| crystal | space group | theory | density [g/cm³] | energy above competing phases [meV/atom] | cohesive energy [eV/atom] |
|---|---|---|---|---|---|
| Cd3Cs2S4 | Ibam, orthorhombic | r²SCAN+rVV10 | 4.68 | 20 | 3.03 |